With HSE06 at r2SCAN's lattice, we obtain for Al on the Si site in alpha-quartz silica (charge -1, C2 symmetry) an average Al–O bond length over 4 bonds to the defect Al of 1.730 angstrom.
Calculations on Al on the La site in hexagonal lanthanum oxide (charge 0, C3 but nearly C3v symmetry) with DFT-r2SCAN yield an average Al–O bond length over 4 bonds to the defect Al of 1.800 angstrom and a net integrated spin magnetization of 0 Bohr magnetons.